Computed values

* Ag4 Nb1 Zn5 in P4/mmm: r2SCAN meta-GGA nearest neighbours (Ag–Zn) 2.75 Å, nearest neighbours (Nb–Zn) 2.82 Å
* Ba3 Li1 O6 Sb1 in R-3c: r2SCAN meta-GGA nearest neighbours (Sb–O) 2.01 Å, nearest neighbours (Li–O) 2.34 Å, nearest neighbours (Ba–O) 2.62 Å